DFT results

DFT (PBE) predicts that CaPbTi2O6 in Amm2 has an E_form of -2.7 eV/atom.

MACE-MPA-0 (machine-learned potential) gives Mn2AsCl in P-6m2 an E_form of -0.3 eV/atom.

SevenNet-0 (machine-learned potential) predicts that Bi₂OSeTe in R3m (remark: doubtful: it includes the strain energy of another functional's geometry) has an E_form of -0.5 eV/atom.

DFT (r2SCAN) predicts that ordered In₀.₂₅Ga₀.₇₅Sb in P3m1 has an E_form of -0.2 eV/atom.

PW91 predicts that InLiCs₂Cl₆ in P4/mmm (remark: doubtful: it includes the strain energy of another functional's geometry) has an E_form of -1.6 eV/atom.

DFT (PBE) gives Ga₂W in P6₃/mmc (remark: doubtful: it includes the strain energy of another functional's geometry) an E_form of 0.6 eV/atom.

DFT (PBEsol) gives CrTi₂Hf₂C₅ in R-3m an E_form of -0.7 eV/atom.

DFT (PBEsol) predicts that AlSi₂NbO₈ in I-4m2 (remark: doubtful: it includes the strain energy of another functional's geometry) has an E_form of -2.8 eV/atom.

DFT (PBEsol) gives Ta₃SbN₄O₄ in Cm an E_form of -1.6 eV/atom.

DFT (PBE) gives TiNb₂Hf₂C₅ in R3m (remark: doubtful: it includes the strain energy of another functional's geometry) an E_form of -0.8 eV/atom.

PET-OMat-S (machine-learned potential) gives NiPdPt₂Ge₄ in Pm an E_form of -0.4 eV/atom.

DFT (PBE) predicts that ordered ZnS₀.₆Se₀.₂Te₀.₂ in R3m has an E_form of -0.7 eV/atom.

DFT (LDA) predicts that VHfSe₄ in P2/m (remark: doubtful: it includes the strain energy of another functional's geometry) has an E_form of -1.0 eV/atom.

LAK predicts that CoMgO₂ in R-3m (remark: doubtful: it includes the strain energy of another functional's geometry) has an E_form of -2.2 eV/atom.

DFT (PBEsol) predicts that SrCaNb2O6 in P4/mmm has an E_form of -2.9 eV/atom.

WC predicts that Co₄WTi in R-3m (remark: doubtful: it includes the strain energy of another functional's geometry) has an E_form of -0.2 eV/atom.